First-principles data

Q: What does r²SCAN+rVV10 give for a surface Al atom (bonded to 6 Ni and 4 Al, and to N of the adsorbate; level with the adsorbate-free surface's top heavy atom) beside intact adsorbed Co(CO)3(NO) on bare NiAl(110) surface (θ = 1.08 nm⁻²)?
A: The shortest Al–Ni bond length is 2.40 Å, the distance from Al to its farthest bonded Ni neighbor is 2.68 Å, the Al-Al bond length (min) is 2.85 Å, the longest Al–Al bond length is 2.99 Å and the Al(surface)-N(adsorbate) bond distance is 1.90 Å.